Simulation summary

Within DFT (PBEsol), Al<sub>5</sub>GaSbAs<sub>5</sub> (space group P3m1, #156) (biaxial ε<sub>∥</sub> = -1.5%, (0001) plane) is found to have a V/N of 23.3 A^3/atom.
Hf2MoN (space group Immm) was studied in DFT-LDA, where its density of electronic states g(E) within roughly 0.2 eV on either side of the Fermi level equals 0.677 states/eV per atom and its ⟨v<sub>F</sub>⟩ equals 3.048 10⁵ m/s.
Within r2SCAN meta-GGA, anti-ThCr2Si2-type Er2BiO2 (space group I4/mmm) is found to have a V/N of 20.4 A^3/atom.
Zn<sub>4</sub>S<sub>3</sub>Te (space group Amm2, #38) was studied in HSE06 hybrid DFT, where its calculated energy band gap equals 1.67 eV.